DFT results

When the reaction F* + HfCp(NMe2)3 → NMe2* + Hf(C5H5)F(NMe2)2 (HfCp(NMe2)3 = (cyclopentadienyl)tris(dimethylamido)hafnium) on amorphous SiO2 with 4.1 × 10¹⁴ F atoms/cm² (1.45 nm² of surface per supercell) is calculated with HSE06-D3(BJ)//r2SCAN+rVV10 (remark: r2SCAN+rVV10 missed its lab check on barriers; a higher saddle may lie on the way; a lower path may exist; one patch of a glass that a learned potential made; the slab has a lower form), the reaction barrier from the adsorbed state is -0.01 eV, the ΔE‡ relative to the separated reactants is -0.91 eV and the largest step barrier relative to a minimum on the path is 0.09 eV.